Calculated properties

Compound & Space group & System & Method & Remark & Result \\
\hline
ordered In$_{2}$S$_{1.5}$Se$_{1.5}$ & Cm & P substituting for Se (P$_{Se}$) (site 2 of 3), substitution level 1/9 & HSE06 & - & theoretical electronic gap between occupied and empty levels 1.001 eV; total magnetic moment per cell 1 μB; highest spin moment of any atom 0.372 μB \\
RbKCd$_2$As$_2$ & No. 99 & neutral antisite rubidium on the potassium sublattice, 24-atom supercell & LDA & doubtful: the result may owe much to the strain of another method's geometry & theoretical electronic gap between occupied and empty levels 0.000 eV \\
CaMg6VO8 & P4/mmm & - & HSE06 & - & theoretical electronic gap between occupied and empty levels 2.317 eV; highest spin moment of any atom 2.619 μB \\
ordered CdS$_{0.5}$Se$_{0.5}$ & P$\bar{1}$ & neutral S vacancy (V$_{S}$) (site 1 of 2), 36 atoms/cell & WC & - & theoretical electronic gap between occupied and empty levels 0.000 eV \\
In$_{4}$GaAl$_{2}$As$_{7}$ & R3m & - & MS-B86bl & - & theoretical electronic gap between occupied and empty levels 0.157 eV \\
K3BP2 & C2/c & neutral B vacancy, 24-atom cell & SOGGA & - & theoretical electronic gap between occupied and empty levels 0.091 eV \\
BaB6 & Pm-3m & neutral Ba vacancy, 56-atom cell & PBEsol & - & theoretical electronic gap between occupied and empty levels 0.000 eV \\
KVS$_{2}$O$_{8}$ & C2/m & neutral O vacancy (Vac$_{O}$) (site 1 of 3), 36 atoms/cell & HSE03 & - & theoretical electronic gap between occupied and empty levels 2.503 eV; total magnetic moment per cell 6 μB; highest spin moment of any atom 1.665 μB \\
SnSi$_{2}$Ge$_{3}$ & Pm & neutral Ge-on-Si antisite defect (Ge$_{Si}$) (site 2 of 4), 24 atoms/cell & PBEsol & - & theoretical electronic gap between occupied and empty levels 0.031 eV \\
K2SrSnCl6 & R3 & Ba substituting for K (site 2 of 2), 1 in 6 & DD-RSH-CAM & - & theoretical electronic gap between occupied and empty levels 3.386 eV; total magnetic moment per cell 1 μB; highest spin moment of any atom 0.397 μB \\
LaCrO4 & P21/c & - & HSE06 & - & theoretical electronic gap between occupied and empty levels 2.293 eV; highest spin moment of any atom 0.820 μB \\
GeO$_{2}$ & I4/m & vanadium substituting for Ge, 25% V substitution & HSE06 & - & theoretical electronic gap between occupied and empty levels 1.770 eV; total magnetic moment per cell 1 μB; highest spin moment of any atom 0.852 μB \\
Hf$_{2}$TiInN & P4/mmm & neutral Hf-on-Ti antisite defect (Hf$_{Ti}$), 30 atoms/cell & HSE06 & - & theoretical electronic gap between occupied and empty levels 0.000 eV \\
Ta7NbC4 & P3m1 & neutral Nb interstitial, 48-atom cell & HSE06 & - & theoretical electronic gap between occupied and empty levels 0.000 eV \\
FeBi$_{2}$F$_{8}$ & C2/m & - & HISS & - & theoretical electronic gap between occupied and empty levels 4.084 eV; highest spin moment of any atom 3.583 μB \\
rock-salt GaN & - & Ag substituting for Ga (Ag$_{Ga}$), substitution level 1/16 & AM05 & doubtful: the moment doesn't fit the electron count, so bands are partly filled on this k-mesh & theoretical electronic gap between occupied and empty levels 0.000 eV \\
Li6PO5Cl & F-43m & neutral Li vacancy, 52-atom cell & DD-PBE0 & - & theoretical electronic gap between occupied and empty levels 4.627 eV; total magnetic moment per cell 1 μB; highest spin moment of any atom 0.850 μB \\
La3CoGaS7 & P63 & neutral Cu interstitial, 24-atom cell & r2SCAN & - & theoretical electronic gap between occupied and empty levels 0.773 eV \\
Hg$_{5}$ZnTe$_{6}$ & P3m1 & - & PBEsol & - & theoretical electronic gap between occupied and empty levels 0.000 eV \\
HfSnO4 & I-4m2 & Sc substituting for Hf, 1 in 5 & DD-r2SCANH & - & theoretical electronic gap between occupied and empty levels 0.000 eV; total magnetic moment per cell 1 μB; highest spin moment of any atom 0.294 μB \\
ordered Pb$_{3}$SnSe$_{3.5}$Te$_{0.5}$ & Pm & neutral interstitial Sn (Sn$_{i}$), 32 atoms/cell & HSE06 & - & theoretical electronic gap between occupied and empty levels 0.148 eV \\
Ca$_{2}$Al$_{2}$O$_{5}$ & Fmmm & Ge substituting for Al (Ge$_{Al}$) (4-fold site), substitution level 1/8 & RS-DDH & - & theoretical electronic gap between occupied and empty levels 2.765 eV; total magnetic moment per cell 1 μB; highest spin moment of any atom 0.176 μB \\
4H-SiC & P6$_{3}$mc & Na substituting for Si (Na$_{Si}$) (site 2 of 2), substitution level 1/16 & LDA & - & theoretical electronic gap between occupied and empty levels 0.000 eV \\
stannite Cu2ZnSiTe4 & I-42m & S substituting for Te, 1 in 16 & LDA & - & theoretical electronic gap between occupied and empty levels 0.187 eV \\
AgSn$_{2}$As$_{3}$ & Cc & - & TM & - & theoretical electronic gap between occupied and empty levels 0.017 eV \\
Ca$_{3}$ZnMnO$_{6}$ & R$\bar{3}$c & Co substituting for Zn (Co$_{Zn}$), substitution level 1/4 & HSE06 & not the ground state & theoretical electronic gap between occupied and empty levels 3.430 eV; total magnetic moment per cell 15 μB; highest spin moment of any atom 2.920 μB \\
alpha-As & - & - & r2SCAN+rVV10 & - & theoretical electronic gap between occupied and empty levels 0.000 eV \\
Ba$_{5}$Sr$_{2}$Au$_{2}$ & P$\bar{3}$m1 & neutral interstitial Sr (Sr$_{i}$), 36 atoms/cell & HSE06 & - & theoretical electronic gap between occupied and empty levels 0.000 eV \\
Pd$_{2}$TlSe$_{3}$ & P$\bar{3}$m1 & Ir substituting for Pd (Ir$_{Pd}$) (6-fold site), substitution level 1/12 & MS2 & - & theoretical electronic gap between occupied and empty levels 0.000 eV \\
Hf3Pt2S3Se7 & P3m1 & neutral Pt vacancy (next to 6 S), 45-atom cell & r2SCAN+D3(BJ) & - & theoretical electronic gap between occupied and empty levels 0.000 eV \\
GeAs$_{2}$Te$_{4}$ & R$\bar{3}$m & Sc substituting for Te (Sc$_{Te}$) (3-fold site), substitution level 1/16 & r2SCAN+rVV10 & - & theoretical electronic gap between occupied and empty levels 0.000 eV \\
ordered Sn$_{0.4375}$Ge$_{0.3125}$Si$_{0.25}$ & P1 & neutral Si vacancy (V$_{Si}$) (next to 1 Si and 3 Sn), 32 atoms/cell & SCAN+rVV10 & - & theoretical electronic gap between occupied and empty levels 0.000 eV \\